At the PBE level, the Lu2PBi (11-20) surface (R-3m) (d_slab = 4.0 Å) (remark: doubtful: it includes the strain energy of another functional's geometry) shows a surface energy of 0.8 J/m2.
According to PBE+D3(BJ), the ordered K0.8Na0.2Cl (100) surface (C2/m) (d_slab = 19.1 Å) (remark: doubtful: it includes the strain energy of another functional's geometry) has a surface energy of 0.5 J/m2.
According to MACE-MPA-0 (machine-learned potential), a (001)-oriented surface of insizwaite (platinum dibismuthide) (d_slab = 6.7 Å) has a surface energy of 0.5 J/m2.
At the EAM (force field) level, the D022 titanium trialuminide (100) surface (d_slab = 3.8 Å) shows a surface energy of 1.1 J/m2.
At the EAM (force field) level, a (010)-oriented surface of Pt-Pd-Cu compound PtPdCu2 (C2/m) (d_slab = 6.8 Å) shows a surface energy of 2.2 J/m2.
At the PET-MAD-S 1.6 (machine-learned potential) level, the (010) surface of SnGe3Te4 (Cm) (6.3 Å film) shows a surface energy of 0.4 J/m2.
According to LDA, a (001)-oriented surface of Be-Cu compound Be3Cu (C2/m) (d_slab = 6.4 Å) has a surface energy of 2.4 J/m2.
According to PBEsol, the NbTaAsP (010) surface (Imm2) (d_slab = 5.1 Å) has a surface energy of 2.8 J/m2.
According to PBE, the cubic barium chloride (111) surface (Fm-3m) (d_slab = 17.1 Å) has a surface energy of 0.2 J/m2.
According to SevenNet-l3i5 (machine-learned potential), the (001) surface of Ga2Al2GeO8 (C2/m) (7.6 Å film) has a surface energy of 1.1 J/m2.
According to PBEsol, a (001)-oriented surface of tantalum nickel boride TaNiB2 (Pnma) (d_slab = 8.1 Å) has a surface energy of 3.3 J/m2.
At the PBE level, the (111) surface of Mo (Im-3m) (6.3 Å film) (remark: doubtful: it includes the strain energy of another functional's geometry) shows a surface energy of 3.1 J/m2. As measured, Mo (Im-3m) has a mean surface energy of 1.96 J/m² (at melting point).
According to r2SCAN, the ordered WGe0.5Si0.5 (11-20) surface (P-6m2) (d_slab = 4.7 Å) has a surface energy of 2.0 J/m2.
At the PBE+D3 level, the magnesium oxide (001) surface (d_slab = 8.5 Å) shows a surface energy of 1.3 J/m2. In the lab, it shows a surface energy of 1.15 J/m² ((001) face, extrapolated to 0 K).
According to PET-OMat-S (machine-learned potential), the (11-20) surface of InBPAs (P3m1) (7.4 Å film) has a surface energy of 0.2 J/m2.
According to WC, the (110) surface of zinc-blende GaAs (F-43m) (10.1 Å film) (remark: doubtful: it includes the strain energy of another functional's geometry) has a surface energy of 0.7 J/m2. Experiment gives it a surface energy of 0.87 J/m² ((110) face, fracture energy, fracture experiments).